Calculated properties

| compound | symmetry | case | theory | remark | result |
|---|---|---|---|---|---|
| YOI | No. 129 | two-dimensional crystal, 1 layer | PBE+D3(BJ) | - | mean nearest-neighbour (NN) spacing 2.615 Å; vertical height h between the lowest and highest atoms 6.010 Å; unit-cell parameter a 3.913 Å |
| NbWMo | No. 63 | (001)-oriented surface, 11.4 Å film | PBE | - | mean nearest-neighbour (NN) spacing 2.717 Å; height difference between the highest and lowest nuclei in the film 9.108 Å; shortest nearest-neighbor distance 2.676 Å |
| In2GaSbAs2 | P3m1 | (11-20) surface, 6.6 Å film | PBE | - | mean nearest-neighbour (NN) spacing 2.608 Å; height difference between the highest and lowest nuclei in the film 4.929 Å; shortest nearest-neighbor distance 2.461 Å |
| CrAlB3 | No. 8 | (010)-oriented surface, 4.4 Å film | PBEsol | doubtful | mean nearest-neighbour (NN) spacing 1.859 Å; height difference between the highest and lowest nuclei in the film 3.474 Å; shortest nearest-neighbor distance 1.652 Å |
| MnP-type PtGe | - | (001)-oriented surface, 9.1 Å film | PBEsol | - | mean nearest-neighbour (NN) spacing 2.485 Å; height difference between the highest and lowest nuclei in the film 8.251 Å; shortest nearest-neighbor distance 2.452 Å |
| Al2O3 | No. 160 | (11-20)-oriented surface, 6.0 Å film | PBEsol | - | mean nearest-neighbour (NN) spacing 1.782 Å; height difference between the highest and lowest nuclei in the film 4.955 Å; shortest nearest-neighbor distance 1.695 Å |
| CaMgF4 | No. 65 | (010)-oriented surface, 3.6 Å film | PBE | - | mean nearest-neighbour (NN) spacing 2.097 Å; height difference between the highest and lowest nuclei in the film 2.460 Å; shortest nearest-neighbor distance 2.070 Å |
| Si2CGe | No. 31 | (100)-oriented surface, 8.6 Å film | PBE | - | mean nearest-neighbour (NN) spacing 2.007 Å; height difference between the highest and lowest nuclei in the film 8.215 Å; shortest nearest-neighbor distance 1.810 Å |
| Ti2CN | No. 59 | (010)-oriented surface, 8.5 Å film | PBEsol | - | mean nearest-neighbour (NN) spacing 2.054 Å; height difference between the highest and lowest nuclei in the film 6.475 Å; shortest nearest-neighbor distance 1.963 Å |
| Heusler MnAu2Al | - | (110)-oriented surface, 9.0 Å film | PBE | - | mean nearest-neighbour (NN) spacing 2.758 Å; height difference between the highest and lowest nuclei in the film 6.928 Å; shortest nearest-neighbor distance 2.744 Å |
| Li2CaGeO4 | No. 121 | (100)-oriented surface, 7.7 Å film | PBEsol | - | mean nearest-neighbour (NN) spacing 1.869 Å; height difference between the highest and lowest nuclei in the film 7.090 Å; shortest nearest-neighbor distance 1.747 Å |
| Lu2Si3N4O3 | No. 113 | (100)-oriented surface, 3.8 Å film | PBE | - | mean nearest-neighbour (NN) spacing 1.775 Å; height difference between the highest and lowest nuclei in the film 2.273 Å; shortest nearest-neighbor distance 1.642 Å |
| antifluorite K2Te | - | (111)-oriented surface, 4.8 Å film | r2SCAN | - | mean nearest-neighbour (NN) spacing 3.533 Å; height difference between the highest and lowest nuclei in the film 2.290 Å; shortest nearest-neighbor distance 3.533 Å |
| Sc3In2N5 | - | (100) thin film, about 9 Å thick ({211} on the underlying cubic axes), with Ga for the outermost Sc | PBEsol | - | mean nearest-neighbour (NN) spacing 2.035 Å; vertical height h between the lowest and highest atoms 8.184 Å; substituent–host NN distance in the slab 1.896 Å |
| VO2(R) | - | (100)-oriented surface, 4.5 Å film | LDA | - | mean nearest-neighbour (NN) spacing 1.770 Å; height difference between the highest and lowest nuclei in the film 4.187 Å; shortest nearest-neighbor distance 1.767 Å |
| GaN | No. 166 | (11-20)-oriented surface, 9.4 Å film | PBEsol | - | mean nearest-neighbour (NN) spacing 1.691 Å; height difference between the highest and lowest nuclei in the film 7.805 Å; shortest nearest-neighbor distance 1.405 Å |
| TiMoN2 | No. 187 | (11-20)-oriented surface, 5.7 Å film | PBEsol | - | mean nearest-neighbour (NN) spacing 2.002 Å; height difference between the highest and lowest nuclei in the film 4.277 Å; shortest nearest-neighbor distance 1.931 Å |
| Ru | Fm-3m | (111) surface, 4.4 Å film | PBE | - | mean nearest-neighbour (NN) spacing 2.535 Å; height difference between the highest and lowest nuclei in the film 2.002 Å; shortest nearest-neighbor distance 2.535 Å |
| MgPb | No. 51 | (001)-oriented surface, 5.3 Å film | PBEsol | - | mean nearest-neighbour (NN) spacing 3.167 Å; height difference between the highest and lowest nuclei in the film 2.977 Å; shortest nearest-neighbor distance 3.167 Å |
| YSc2In2N5 | No. 107 | (110)-oriented surface, 4.7 Å film | PBE | - | mean nearest-neighbour (NN) spacing 2.217 Å; height difference between the highest and lowest nuclei in the film 2.445 Å; shortest nearest-neighbor distance 2.098 Å |
| Mo2AsP | No. 31 | (100)-oriented surface, 9.9 Å film | PBE | - | mean nearest-neighbour (NN) spacing 2.435 Å; height difference between the highest and lowest nuclei in the film 8.604 Å; shortest nearest-neighbor distance 2.322 Å |
| beta-SbO2 | C2/c | (001) surface, 14.3 Å film | PBEsol | doubtful: the cells may differ in a second way, such as a distortion that only some of them made, so their differences needn't come from the stated change | mean nearest-neighbour (NN) spacing 2.012 Å; shortest nearest-neighbor distance 1.968 Å |
| CdSiP2 | - | (11-20) thin film, about 8 Å thick (on the ordered crystal's own axes), with Sb for the outermost P | PBEsol | - | mean nearest-neighbour (NN) spacing 2.325 Å; vertical height h between the lowest and highest atoms 7.943 Å; substituent–host NN distance in the slab 2.479 Å |
| Au5Ag | No. 12 | (110)-oriented surface, 5.4 Å film | PBEsol | - | mean nearest-neighbour (NN) spacing 2.717 Å; height difference between the highest and lowest nuclei in the film 4.122 Å; shortest nearest-neighbor distance 2.704 Å |